{"formula": "Sr2AcPaSb4", "sg": "P2/m", "xc": "r2SCAN+rVV10", "distance to the next valence band [eV]": 0.18}
{"formula": "KNa2POS3", "sg": "Cm", "xc": "DFT (r2SCAN)", "distance to the next valence band [eV]": 0.41}
{"formula": "chalcopyrite AgGaSe2", "sg": "I-42d", "xc": "r2SCAN+rVV10", "distance to the next valence band [eV]": 0.20}
{"formula": "TlBr2", "sg": "I4_1/a", "xc": "r2SCAN+rVV10", "distance to the next valence band [eV]": 0.03}
{"formula": "CsLaFeZr6Cl18", "sg": "P-31c", "xc": "r2SCAN+rVV10", "distance to the next valence band [eV]": 0.00}
{"formula": "Zn3PI3", "sg": "Pm", "xc": "r2SCAN+rVV10", "distance to the next valence band [eV]": 0.00}
{"formula": "RbLiSeCl6", "sg": "P312", "xc": "r2SCAN+rVV10", "distance to the next valence band [eV]": 0.24}
{"formula": "C4H8ClLiO2", "sg": "P212121", "xc": "r2SCAN+rVV10", "distance to the next valence band [eV]": 0.00}
{"formula": "InCl3", "sg": "R-3", "xc": "r2SCAN+rVV10", "distance to the next valence band [eV]": 0.00}
{"formula": "Cd2(BO3)F", "sg": "Pnma", "xc": "DFT (r2SCAN)", "distance to the next valence band [eV]": 0.08}
{"formula": "CsCdAsBr6", "sg": "P312", "xc": "r2SCAN+rVV10", "distance to the next valence band [eV]": 0.25}
{"formula": "Ba2La2O5", "sg": "Pnma", "xc": "DFT (r2SCAN)", "distance to the next valence band [eV]": 0.00}
{"formula": "Rb3La3CeS8", "sg": "R-3m", "xc": "r2SCAN+rVV10", "distance to the next valence band [eV]": 0.00}
{"formula": "Ba5As2O2", "sg": "Ima2", "xc": "r2SCAN+rVV10", "distance to the next valence band [eV]": 0.01}
{"formula": "C9H10Br2N2O3", "sg": "P-1", "xc": "r2SCAN+rVV10", "distance to the next valence band [eV]": 0.06}
{"formula": "Zn2BeCl6", "sg": "C2/c", "xc": "r2SCAN+rVV10", "distance to the next valence band [eV]": 0.00}
{"formula": "CdSe2O5", "sg": "C2/c", "xc": "DFT (r2SCAN)", "distance to the next valence band [eV]": 0.01}
{"formula": "Lu(TeO3)F", "sg": "P2_1/m", "xc": "DFT (r2SCAN)", "distance to the next valence band [eV]": 0.00}
{"formula": "YBiO2Br2", "sg": "P4mm", "xc": "r2SCAN+rVV10", "distance to the next valence band [eV]": 0.36}
{"formula": "C10H7N3O5Zn", "sg": "Cc", "xc": "r2SCAN+rVV10", "distance to the next valence band [eV]": 0.00}
{"formula": "Ag2MoO2F4", "sg": "C2/m", "xc": "r2SCAN+rVV10", "distance to the next valence band [eV]": 0.52}
{"formula": "KMgAlH6", "sg": "P312", "xc": "DFT (r2SCAN)", "distance to the next valence band [eV]": 0.00}
{"formula": "Cd3In2Cl8", "sg": "C2/m", "xc": "r2SCAN+rVV10", "distance to the next valence band [eV]": 0.01}
{"formula": "Pb3Ga10GeO20", "sg": "C2/m", "xc": "DFT (r2SCAN)", "distance to the next valence band [eV]": 0.02}
{"formula": "K3GaSe3", "sg": "P2_1/c", "xc": "r2SCAN+rVV10", "distance to the next valence band [eV]": 0.00}
{"formula": "Cs2AgSb", "sg": "Cmcm", "xc": "r2SCAN+rVV10", "distance to the next valence band [eV]": 0.21}
{"formula": "Rb3NaBe2F8", "sg": "P-3m1", "xc": "DFT (r2SCAN)", "distance to the next valence band [eV]": 0.00}
{"formula": "SbXeF7", "sg": "P2_1/c", "xc": "r2SCAN+rVV10", "distance to the next valence band [eV]": 0.00}
{"formula": "Rb2SeS2", "sg": "Cmc2_1", "xc": "r2SCAN+rVV10", "distance to the next valence band [eV]": 0.17}
{"formula": "PrICl2", "sg": "P2_1/m", "xc": "r2SCAN+rVV10", "distance to the next valence band [eV]": 0.15}
{"formula": "Mo2TeSe3", "sg": "P3m1", "xc": "r2SCAN+rVV10", "distance to the next valence band [eV]": 0.39}
{"formula": "Ce2N2Se", "sg": "P-3m1", "xc": "DFT (r2SCAN)", "distance to the next valence band [eV]": 0.25}